Simulation summary

At the transition-state theory on HSE06-D3(BJ)//r2SCAN+rVV10 level, the reaction [C5H7O2]* + HfCpCl3 → Cl* + [C5H7O2]Hf(C5H5)Cl2* (HfCpCl3 = trichloro(cyclopentadienyl)hafnium) at a full inhibitor layer of acetylacetone (enol) (bound by Hacac + OH* → C5H7O2* + H2O; 3.3 per nm²) on OH-terminated amorphous HfO2 (6.7 OH nm⁻²) (lateral cell area 1.19 nm², under 10 Pa of gas) (remark: not checked against measurements; from a constrained structure, not a true saddle; one patch of a glass that a learned potential made; the true top may be higher; with estimated vibrations) shows an activation energy of the reaction from the adsorbed state, from the local Arrhenius slope at 250 °C of 1.40 eV, a log10(k/s⁻¹) from the adsorbed state at 250 °C of -1.5 and a log₁₀ of the forward reaction rate per surface site (s⁻¹) at 250 °C, back reaction ignored of -9.4.

At the transition-state theory on optB88-vdW//r2SCAN+rVV10 level, the reaction O-H* + Ni(dmap)2 → O-Ni(dmap)* + Hdmap (Ni(dmap)2 = bis(1-dimethylamino-2-propoxo)nickel) on methylated amorphous SiO2 (a model of SiOCH), with 2.8 Si-CH3 and 1.4 OH per nm² (1.45 nm² cell, gas at 10 Pa) (remark: r2SCAN+rVV10 missed its lab check on sticking probabilities; a lower path may exist; a spin crossing wasn't calculated; its electronic state is in doubt; one patch of a glass that a learned potential made; the slab may have a lower form) shows an activation energy of the reaction from the adsorbed state, from the local Arrhenius slope at 250 °C of 0.74 eV, a log10(k/s⁻¹) from the adsorbed state at 250 °C of 6.9, a log10 of the rate constant of the reverse reaction in s⁻¹ at 250 °C of 12.5 and a log10 of the reactive sticking coefficient at 250 °C of -1.4.

At the transition-state theory on r2SCAN+rVV10 level, the reaction Ru(chd)(CO)3 → Ru(chd)(CO)2* + CO* (Ru(chd)(CO)3 = tricarbonyl(1,3-cyclohexadiene)ruthenium) at a full inhibitor layer of acetylacetone (enol) (bound by Hacac → C5H7O2* + ½ H2; 2.7 per nm²) on clean (111) surface of copper (lateral cell area 1.48 nm², under 10 Pa of gas) (remark: not checked against measurements; an unconfirmed saddle; the inhibitors move aside, over an unknown barrier; with estimated vibrations) shows an activation energy of the reaction from the adsorbed state, from the local Arrhenius slope at 250 °C of 0.55 eV, a log10(ν / s⁻¹) of the reaction out of the adsorbed state at 250 °C of 12.5, a log10(k/s⁻¹) from the adsorbed state at 250 °C of 7.2, a log10 of the rate constant of the reverse reaction in s⁻¹ at 250 °C of -2.0 and a log10 of the reactive sticking coefficient at 250 °C of -8.6.